DFT results

Formula  Case  Method  Remark  Reaction barrier measured from the adsorbed initial state [eV]  Relative TS energy (separated reactants = 0) [eV]  E(TS) − E(adsorbed products) [eV]  Overall activation energy (maximum energy rise from any state to any later state, desorption included) [eV]
a-SiO2 with 4.1 surface OH sites per nm²  etch step (*O)Si(OH)3 + H2O(g) + H2O(g) → *OH + H2O(g) + Si(OH)4(g) (H2O breaking the last Si-O back bond, with a second H2O as the proton's relay; once the site has reacted with 2 H2O), four-coordinate Si site, Si-O = 1.62/1.63/1.63/1.63 Å in the initial state, 1.63 Å bond dissociates, 1.45 nm² periodic cell  rev-vdW-DF2//r2SCAN+rVV10  r2SCAN+rVV10 missed its lab check on barriers; one patch of a glass that a learned potential made; one site of one small amorphous model; the saddle may be that of another motion; the surface is metastable, as it has a lower form  1.70  0.30  1.26  2.10